When an O atom (neighbours Ga at 1.82 Å (which has 4 O), Zn at 1.87 Å (4 O), Zn at 1.98 Å (4 O); 2.62 Å from the defect) at interstitial H (charge 0; as H on metal; nearest metals Zn at 1.8 Å, Zn at 1.8 Å, Zn at 3.4 Å, Zn at 3.4 Å and Ga at 3.5 Å) in amorphous InGaZnO4 of low density (5.53 g/cm³) is calculated with r²SCAN (remark: a learned potential made the glass; this form is never the stable one in HSE06), the net s spin on the atom (in its PAW sphere) is 0.003 electrons and the net p spin on the atom (in its PAW sphere) is 0.070 electrons.